Calculated properties

At the PBEsol level, the band of the rock of CH2 bonded to two C (the lower in wavenumber of 2 such; one mode per cell) at the reacting site after the step Ru(chd)(CO)3 → Ru(chd)(CO)2* + CO (chd = 1,3-cyclohexadiene) on α-cristobalite SiO2(101) with 4.9 single silanols per nm² (1.6 nm² cell) (remark: such values missed their lab check in r2SCAN+rVV10; the product may have lower forms) shows a harmonic wavenumber of 778 cm-1.